Computed values

[a mean-field microkinetic model on RPBE//rev-vdW-DF2 (worse than guessing on published processes)] thermal Mo ALD on Mo(110) with Mo((CH₃)₃CN)2Cl₂ as the precursor and then H₂ as the co-reactant, doses: 10 Pa for 2 s then 100 Pa for 10 s, with 5 s purges (remark: this model missed its lab check; the model has no sink for the precursor's carbon, so any that stays limits growth; no growth of Mo, with solid C favoured; that may be false, as this functional puts deposition too far uphill): net Mo growth per cycle (100 °C) = 0.00 atoms/nm²